Simulation summary

compound; case; method; r(Hf–N_leaving) [Å]; internuclear separation R(Hf–O) of the new bond [Å]; angle of the new bond relative to the bond to the leaving group [°]
first intermediate in the aqueous cleavage of the Hf-N bond of HfF3-NH2 (a cluster model of the oxidised surface of a nitride of Hf) by HF2⁻; "3 further explicit waters, etchant at 1 mol/L, a path on which the metal first binds the new group; at this point: with the bond whole and a new group other than water on the metal"; B3LYP-D4/C-PCM; 2.365; 2.156; 85